| Crystal | Symmetry | Method | Result |
|---|---|---|---|
| Mg14Cd6Zn14SnSe35 | Cm | HSEsol | calculated band gap with spin-orbit coupling 1.40 eV; density 4.58 g/cm³; energy above competing phases 40 meV/atom |
| K5LaBi4Te10 | C2/m | HSE | calculated band gap with spin-orbit coupling 1.20 eV |